YScAuAg (space group F-43m) / PET-OMat-S (machine-learned potential) / longitudinal speed of sound in a polycrystal: 3.431 km/s / transverse speed of sound in a polycrystal: 1.349 km/s / elastic Debye temperature: 162.8 K